Simulation summary

HSE run on RbTbSe2 [R-3m, #166] (remark: 4f levels left out) finished: calculated smallest direct band-gap energy E_g,dir = 3.50 eV